Computed values

crystal	symmetry	system	theory	remark	result
TiGaSi	#63	-2.4% equibiaxial strain in (001)	HISS	-	V/N 14.1 A^3/atom
ordered Mg0.5Zn0.5S0.75Te0.25	#156	at p = 4 GPa	PET-MAD-S 1.6 (machine-learned potential)	without LO-TO splitting	maximum zone-center phonon frequency (no LO-TO splitting) 433 cm-1
MnPbAl2	#139	-	HSE	-	calculated electronic band gap 0.00 eV
Ca2NiPd	Fm-3m	-	HSEsol	-	calculated electronic band gap 0.00 eV
Hf2MoPd	#65	-	r²SCAN	-	density of states within about 0.4 eV of the Fermi energy 0.643 states/eV per atom
Ga2SbS4	#87	+0.8% equibiaxial strain in (001)	MACE-MPA-0 (machine-learned potential)	-	V/N 25.9 A^3/atom
ordered ZnS0.5Se0.25Te0.25	#8	with the lattice vectors of Sn4S2SeTe	TASK	-	calculated electronic band gap 2.23 eV
Li2CaMgBr4Cl2	#1	ε_[010] = +2%, uniaxial	r²SCAN	-	ΔE vs. the undeformed cell 1.103 meV per atom; uniaxial tensile stress (negative in compression) 0.714 GPa
SnGeSi4	#156	ε_[0001] = +0.8%, uniaxial	SCAN+rVV10	-	density of states within about 0.4 eV of the Fermi energy 0.078 states/eV per atom
MgHf2C	#160	-	PET-MAD-S 1.6 (machine-learned potential)	without LO-TO splitting	maximum zone-center phonon frequency (no LO-TO splitting) 573 cm-1
CoRu7	#225	-	HSE	without LO-TO splitting	maximum zone-center phonon frequency (no LO-TO splitting) 195 cm-1
CeCuOSe	#129	-	MACE-MPA-0 (machine-learned potential)	without LO-TO splitting	maximum zone-center phonon frequency (no LO-TO splitting) 364 cm-1